DFT results

Calculations on As in an interstitial position in c-BN (q = +3) with DFT-PBEsol yield an arsenic–nitrogen distance for the 3 closest nitrogen neighbors of 1.78 Å, an As–N stretching force constant for the 3 nearest N neighbors of 22.6 eV/Å², an interatomic distance r(As–N) to the 4th closest N atom of 1.87 Å, a k_stretch(As–N) for the 4th nearest N of 11.8 eV/Å², a d(As–B) to the closest B atom of 2.00 Å and a spring constant for stretching between arsenic and the closest boron atom of 11.6 eV/Å².

With DFT-PBEsol, we obtain for As incorporated on the Si sublattice in beta-Si3N4 (q = +1) an arsenic–nitrogen distance for the 4 closest nitrogen neighbors of 1.79 Å and an As–N stretching force constant for the 4 nearest N neighbors of 17.7 eV/Å².